DFT results

[learned potential, on a structure that it relaxed and DFT didn't] DyPd5Ge [P4/mmm], (112) surface, slab: large: MLIP adsorption energy of H (MLIP-relaxed structure, no DFT relaxation) = -0.85 eV, E_ads of CO (MLIP energy and geometry, no DFT relaxation) = -1.55 eV, H adsorption energy minus CO adsorption energy from a machine-learned potential (geometry optimised with that potential, not DFT) = 0.70 eV
[learned potential, on a structure that it relaxed and DFT didn't] tetragonal Nb5Ge3(001) surface, slab: large: MLIP adsorption energy of H (MLIP-relaxed structure, no DFT relaxation) = -0.99 eV
[learned potential, on a structure that it relaxed and DFT didn't] YPt2Si(101) surface [Pnma]: MLIP adsorption energy of H (MLIP-relaxed structure, no DFT relaxation) = -0.53 eV
[learned potential, on a structure that it relaxed and DFT didn't] HfBeBi [Cmcm], (010) surface: MLIP adsorption energy of H (MLIP-relaxed structure, no DFT relaxation) = 0.06 eV, MLIP adsorption energy of O (MLIP-relaxed structure, no DFT relaxation) = -0.15 eV, E_ads(H) − E_ads(O) from an MLIP (MLIP-relaxed structure, no DFT relaxation) = 0.20 eV
[learned potential, on a structure that it relaxed and DFT didn't] ScZr2Ga2 [P4/mbm], (310) surface, slab: large: MLIP adsorption energy of H (MLIP-relaxed structure, no DFT relaxation) = -1.29 eV, MLIP adsorption energy of N (MLIP-relaxed structure, no DFT relaxation) = -3.65 eV, E_ads(H) − E_ads(N) from an MLIP (MLIP-relaxed structure, no DFT relaxation) = 2.36 eV
[learned potential, on a structure that it relaxed and DFT didn't] spinel Ni2CoO4(100) surface [Fd-3m], slab: large: MLIP adsorption energy of H (MLIP-relaxed structure, no DFT relaxation) = -1.52 eV, MLIP adsorption energy of O (MLIP-relaxed structure, no DFT relaxation) = 2.58 eV, E_ads(H) − E_ads(O) from an MLIP (MLIP-relaxed structure, no DFT relaxation) = -4.09 eV